Calculated properties

With DFT (PBEsol), we obtain for CaGa2As2O7 (R32) a m_h* (harmonic average over directions) of 2.871 m₀.
Calculations on a (110)-oriented Ta6Ru5Rh surface (C2/m, No. 12) (8.1 Å thick layer) with DFT (PBEsol) yield a surface energy σ of 3.26 J m⁻².
With DFT (PBEsol), we obtain for Tl2MnBr2Cl4 (I4/mmm, No. 139) a m_e* of 0.60 m₀.
With DFT (PBEsol), we obtain for ZrHfPd2 (Cmmm, No. 65) a Debye temperature from elastic constants of 212.9 K.
With hybrid DFT (HSE06), we obtain for the (10-11) surface of ilmenite-type ZnGeO3 (R-3) (16.5 Å film) an IP of 8.13 eV.
Calculations on a neutral Pt vacancy (next to 4 Al and 8 Pt) in MgPt6Al (P4/mmm, No. 123) (32-atom supercell) with MS-PBEl yield a density of states within about 0.4 eV of the Fermi energy of 0.662 states/eV per atom.
With r2SCAN+SOC, we obtain for a (100)-oriented Zr2AuAl2 surface (P4/mbm, No. 127) (9.8 Å thick layer) a work function of 3.81 eV.
Calculations on RbCl3 (R-3m, No. 166) with DFT (LDA) yield a heat of formation of -1.19 eV atom⁻¹.
With B1WC, we obtain for ZrOTe (P4/nmm) a calculated energy band gap of 1.42 eV.
Calculations on Zr3Ta3Al2C4 (P3m1, No. 156) with DFT (PBEsol) yield a density of states within about 0.4 eV of the Fermi energy of 0.319 states/eV per atom.
Calculations on a (100)-oriented Ta3Mo surface (P2_1/m, No. 11) (10.6 Å thick layer) with hybrid DFT (HSE06) (remark: doubtful: it includes the strain energy of another functional's geometry) yield a surface energy σ of 3.14 J m⁻².
Calculations on the (100) surface of GdScSi (I4/mmm) (8.3 Å film) with hybrid DFT (HSE06) (remark: doubtful: it includes the strain energy of another functional's geometry) yield a surface energy σ of 1.34 J m⁻².